Calculated properties

Within DFT-r2SCAN, orthorhombic B<sub>4</sub>Co<sub>2</sub>Fe (space group Immm) is found to have a density ρ of 6.776 g/cm³, a mean nearest-neighbour distance of 1.901 angstrom, a lattice parameter a of 2.930 angstrom, a unit-cell parameter b of 2.951 angstrom, a lattice constant c of 12.30 angstrom and a Fe-site bond length averaged over the 12 nearest neighbours of 2.285 angstrom. orthorhombic Bi<sub>2</sub>Np (space group Cmce) was studied in DFT-PBEsol, where its density ρ equals 12.66 g/cm³, its mean nearest-neighbour distance equals 3.157 angstrom, its lattice parameter a equals 6.340 angstrom, its unit-cell parameter b equals 6.314 angstrom, its lattice constant c equals 17.16 angstrom and its average distance from the Bi site to its first coordination shell equals 3.357 angstrom. Within DFT-PBEsol, orthorhombic CoMo<sub>5</sub> (space group Cmmm) is found to have a density ρ of 10.19 g/cm³, a mean nearest-neighbour distance of 2.637 angstrom, a lattice parameter a of 3.133 angstrom, a unit-cell parameter b of 12.96 angstrom, a lattice constant c of 4.323 angstrom and an average distance from the Mo site to its first coordination shell of 2.769 angstrom. Within HSE06+D3, monoclinic AlGaS<sub>2</sub> (space group Cm) is found to have a density ρ of 3.015 g/cm³, a mean nearest-neighbour distance of 2.299 angstrom, a lattice parameter a of 6.201 angstrom, a unit-cell parameter b of 10.74 angstrom, a lattice constant c of 8.241 angstrom and a conventional-cell β of 104.5 °. Within HSE06+D3, orthorhombic CSe<sub>2</sub> (space group Cmce) (at 1 gigapascals) is found to have a density ρ of 3.360 g/cm³, a mean nearest-neighbour distance of 1.687 angstrom and a shortest distance between carbon and a neighbouring atom of 1.687 angstrom. Within DFT-r2SCAN, orthorhombic Ga<sub>3</sub>Ti<sub>5</sub> (space group Cmmm) is found to have a density ρ of 5.870 g/cm³, a mean nearest-neighbour distance of 2.687 angstrom, a lattice parameter a of 6.202 angstrom, a unit-cell parameter b of 9.097 angstrom, a lattice constant c of 4.497 angstrom and a Ga-site bond length averaged over the 12 nearest neighbours of 2.869 angstrom. Within DFT-PBEsol, orthorhombic AlFeMn<sub>14</sub> (space group Amm2) (remark: doubtful) is found to have a density ρ of 8.392 g/cm³, a mean nearest-neighbour distance of 2.367 angstrom, a lattice parameter a of 8.013 angstrom, a unit-cell parameter b of 4.882 angstrom, a lattice constant c of 8.618 angstrom and an Al-site bond length averaged over the 12 nearest neighbours of 2.502 angstrom. Within DFT-r2SCAN, NbWRu2Ni2 (space group Imm2) is found to have a density ρ of 12.04 g/cm³, a mean nearest-neighbour distance of 2.529 angstrom, a lattice parameter a of 4.709 angstrom, a unit-cell parameter b of 5.005 angstrom, a lattice constant c of 6.979 angstrom and a Ni-site bond length averaged over the 6 nearest neighbours of 2.417 angstrom.